At the PBEsol level, a single copper adatom on Ru(0001) whose surface layer is a quarter Ge (remark: the added element's arrangement is assumed) shows a nearest-neighbour distance to Ru at the preferred adsorption site of 2.52 angstrom, a vertical distance above the outermost atom of the clean surface, at the minimum-energy site of 1.81 angstrom, a Bader partial charge at the energetically preferred site of 0.04 e and an unsigned Hirshfeld spin moment of the adatom in its ground-state adsorption site of 0.00 μ_B.

According to r2SCAN+rVV10, an isolated Cu adatom on a pseudomorphic Ru monolayer on Ir(111) (remark: the program warned about an electronic state; the added element's arrangement is assumed) has a shortest distance to an Ru atom at the transition state of the lowest-barrier hop of 2.41 angstrom, a height above the topmost atom of the clean surface at the saddle point of the lowest-barrier hop of 1.93 angstrom, a q_Bader at the saddle point of the easiest hop of 0.09 e and an absolute Hirshfeld spin moment of the adatom at the saddle point of the easiest hop of 0.00 μ_B.

At the rev-vdW-DF2 level, a single Ru adatom on bare RuAl(110) (remark: functionals disagree on its spin) shows a nearest-neighbour distance to Ru at the preferred adsorption site of 2.33 angstrom, a vertical distance above the outermost atom of the clean surface, at the minimum-energy site of 1.62 angstrom, a Bader partial charge at the energetically preferred site of -0.68 e and an unsigned Hirshfeld spin moment of the adatom in its ground-state adsorption site of 0.00 μ_B.